DFT results

1. monoclinic hafnium oxide (P21/c), Vac_O-mediated F_O diffusion, path: the lowest for long-range travel within one plane, charge +3: hybrid DFT (HSE06) (remark: the pair may not be bound; not checked against measurements) activation barrier for hopping 1.50 eV
2. two-atom system of uncharged Y and Ag in free space, lowest electronic state found, relative to the separated-atom limit: scalar-relativistic LDA (remark: not checked against measurements) interaction energy at a separation of 0.7 Å 904.9 eV, interaction energy at a separation of 0.8 Å 540.5 eV, interaction energy at a separation of 0.9 Å 323.3 eV, interaction energy at a separation of 1 Å 197.9 eV, interaction energy at a separation of 1.1 Å 124.1 eV, interaction energy at a separation of 1.2 Å 79.16 eV
3. gas-phase reaction TaEtF4 → TaHF4 + C2H4: PBE0-D3(BJ) (remark: not checked against measurements) reaction enthalpy ΔH_r at T = 298 K 153.1 kJ/mol, molar reaction entropy Δ_rS_m at 298 K and 1 bar 146 J/(mol K)
4. amorphous SiO2 with 4.1 OH per nm², reaction O-H* + Ru(tmm)(CO)3 → O-Ru(CO)3(tmm·H)* (Ru(tmm)(CO)3 = tricarbonyl(trimethylenemethane)ruthenium) at a full inhibitor layer of tris(dimethylamino)(methyl)silane (bound by SiMe(NMe2)3 + H* → SiC5H15N2* + C2H7N; 1.4 per nm²), less one molecule per cell,, 1.45 nm² cell, gas at 10 Pa: transition-state theory on r2SCAN+rVV10 (remark: not checked against measurements; one patch of a glass that a learned potential made; the product can fall back, so it assumes a further step that takes 1 s; the slab has a lower form; with estimated vibrations) log10 of the site-normalized net reaction rate in s⁻¹ at 150 °C, with competing channels neglected -4.7, log10 of the site-normalized net reaction rate in s⁻¹ at 250 °C, with competing channels neglected -4.1, log10 of the site-normalized net reaction rate in s⁻¹ at 350 °C, with competing channels neglected -5.1
5. reduced-density amorphous InGaZnO4 (ρ = 4.75 g cm⁻³), O atom (bonded to 2 In and 1 Ga; 2.99 Å from the defect) at an O vacancy (charge 0; the missing O was bonded to 2 In and 1 Zn; nearest metals Zn at 1.6 Å, In at 1.9 Å, In at 2.5 Å, Ga at 3.0 Å and Ga at 3.5 Å): DFT (r2SCAN) (remark: not checked against measurements; a learned potential made the glass; with the core hole its sign may differ) O 1s binding energy shift in the initial-state approximation, relative to the O mean in the pristine film -0.28 eV, initial-state oxygen 1s core-electron binding energy minus that of the same atom without the defect -0.22 eV
6. Σ13(320) symmetric tilt grain boundary about the [001] axis in fcc iridium: RPBE (remark: not checked against measurements) interfacial work of separation 3.72 J/m²
7. β-silicon nitride, Pt_i, at the chemical-potential limit giving the lowest formation energy, Δμ(Pt) = -0.35 eV (elemental reference): r2SCAN with HSE06 band edges (remark: a lower state may be missing; an unsure finite-size correction; not checked against measurements) defect formation energy at the valence band maximum (q = +4) 2.82 eV, defect formation energy at the valence band maximum (q = +3) 2.06 eV
8. the reactant complex of the gas-phase oxidative addition PtCl2(CO) + HI → PtHCl2I(CO), singlet: ωB97M-V//ωB97X-D3(BJ) (remark: not checked against measurements) ΔH(298 K) relative to separated reactants -101.3 kJ/mol
9. surface reaction SiCl2I2(ads) → SiCl2I(ads) + I(ads) on C49-TiSi2(021) with Si termination (lattice parameters a < c < b): harmonic transition-state theory on RPBE//rev-vdW-DF2 (remark: the reactant is unbound in this method, so this means little) log10 of the rate constant of the forward reaction in s⁻¹ at 200 °C 11.9, log10 of the rate constant of the forward reaction in s⁻¹ at 300 °C 12.0, log10 of the rate constant of the forward reaction in s⁻¹ at 400 °C 12.0
10. the gas-phase reaction MgCpEt → MgCp + Et: a collision-limit estimate on ωB97M(2)//PBE0-D3(BJ) (remark: not checked against measurements) log10 of an upper bound on the high-pressure rate constant in s⁻¹ at 200 °C -7.7, log10 of an upper bound on the high-pressure rate constant in s⁻¹ at 300 °C -3.1, log10 of an upper bound on the high-pressure rate constant in s⁻¹ at 400 °C 0.1
11. the gas-phase ligand exchange SiH3N(CH3)2 + Zn(C2H5)2 → SiH2(CH2CH3)(N(CH3)2) + ZnH(C2H5): ωB97M-V//ωB97X-D3(BJ) (remark: not checked against measurements) enthalpy change of the reaction at 298 K -33.2 kJ/mol, reaction Gibbs energy Δ_rG at 100 °C and 1 bar -28.9 kJ/mol, reaction Gibbs energy Δ_rG at 200 °C and 1 bar -28.2 kJ/mol, reaction Gibbs energy Δ_rG at 300 °C and 1 bar -27.5 kJ/mol, reaction Gibbs energy Δ_rG at 400 °C and 1 bar -26.9 kJ/mol
12. Pca2_1 ZrO2:(Al,Ga) with 3.12% Al and 3.12% Ga on the cation sublattice and 1.56% charge-compensating V_O on the O sublattice, stress-free, Zr30AlGaO63 SQS supercell, one configuration: r2SCAN+rVV10 average Born effective charge of Al 3.32 e, average Born effective charge of Zr 5.33 e, average Born effective charge of Ga 3.59 e, average Born effective charge of O -2.65 e
13. gaseous WH2Cl4, name: tetrachlorodihydridotungsten: ωB97M-V//ωB97X-D3(BJ) contribution of tungsten 5d atomic orbitals to the molecular orbital holding the excess electron in the relaxed anion 73 %, contribution of chlorine 3p atomic orbitals to the molecular orbital holding the excess electron in the relaxed anion 24 %, root-mean-square (RMS) radius of the orbital occupied by the extra electron in the geometry-optimized anion 1.6 Å
14. Ir–CO bond cleavage in adsorbed Ir(CO) to give adsorbed fragments on Si-terminated IrSi(011) (lattice constants b < a < c): r2SCAN+rVV10//rev-vdW-DF2 (remark: this method puts whole depositions too far uphill) reaction energy for separately adsorbed reactants and products 1.12 eV
15. CH3C(O)2CHC(CH)O* + O* → CH3C(O)2CHC(C)O* + OH* on Ru(10-11): rev-vdW-DF2 (remark: this method missed its lab check) activation energy relative to the separately adsorbed reactants 1.66 eV
16. amorphous ternary oxide containing gallium and zinc in a mole ratio of 5 to 1, Zn atom (bonded to 4 O and 1 H; to 4 O without the defect; 2.15 Å from the defect) at an O vacancy holding one H (charge -1; as H on metal; the missing O was bonded to 2 Ga and 2 Zn; nearest metals Ga at 1.4 Å, Ga at 1.7 Å, Ga at 2.1 Å, Ga at 3.0 Å and Ga at 3.6 Å): HSE06 on r2SCAN geometries (remark: such values missed their lab check; a learned potential made the glass; metals trap two of the electrons, and in HSE06 such forms are almost never as stable as charge +1) C_Q(⁶⁷Zn) 26.5 MHz